Mo-on-Mo(110) thermal ALD (MoH(C5H5)(CO)3 → (CH₃)₃CNH₂), doses: 10 Pa for 2 s then 100 Pa for 10 s, with 5 s purges by a mean-field microkinetic model on rev-vdW-DF2 (worse than guessing on published processes) (remark: this model missed its lab check; the model has no sink for the precursor's carbon, so any that stays limits growth; no growth of Mo, with solid C favoured; that may be false, as this functional puts deposition too far uphill) → net Mo GPC at 100 °C 0.00 atoms/nm², net Mo GPC at 300 °C 0.00 atoms/nm², net Mo GPC at 400 °C 0.00 atoms/nm²